| formula | space group | case | theory | remark | result |
|---|---|---|---|---|---|
| orthorhombic NbCoGe | Pnma | +2.25% strain applied along the [001] axis | r²SCAN | - | length of lattice vector a 6.287 Å; unit-cell edge length b 3.690 Å; c lattice constant 7.258 Å; mass density 8.856 g/cc; mean NN distance 2.444 Å; shortest center-to-vertex distance in the Co coordination polyhedron 2.339 Å |
| monoclinic benzene (C6H6) | - | - | r2SCAN+rVV10 | doubtful | m_h* (harmonic average over directions) 4.016 m₀ |
| HfPtS2Se2 | Cm | - | rVV10 | - | B_0 36 GPa |
| rhombohedral PtCo2CuAl4 | R-3m | - | HSE06 | doubtful: it includes the strain energy of another functional's geometry | formation energy from the elements -0.5 eV per atom |